PBEsol ΔSCF on r²SCAN+rVV10 geometries run on clean (110) surface of RuAl, surface Ru atom (bonded to H, 6 Al and 4 Ru, and to C of the adsorbate; 0.2 Å above the adsorbate-free surface's top heavy atom; one of 2 alike) beside intact adsorbed (benzene)(1,3-cyclohexadiene)ruthenium, areal coverage of 1.00 per square nanometer (remark: its lab check passed, but had no case like this; partly dissociated, with a bond stretched by over 18%; at best metastable, as a reacted form is lower) finished: ΔBE(Ru 3d5/2) vs. the substrate peak = 0.26 eV